Simulation summary

An inhibitor layer of methanethiol (bound by MeSH → CH3S* + ½ H2) on clean Cu(111) (surface cell area 1.48 nm²) was studied in optB88-vdW//r2SCAN+rVV10 (remark: r2SCAN+rVV10 missed its lab check on layers' densities and losses), where its mean reaction energy of the molecules added between 4 and 4.7 per nm² equals -1.06 eV, its mean reaction energy of the molecules added between 4.7 and 5.4 per nm² equals -1.00 eV, its mean reaction energy of the molecules added between 5.4 and 6.1 per nm² equals -1.03 eV and its mean reaction energy of the molecules added between 6.1 and 6.7 per nm² equals 0.41 eV.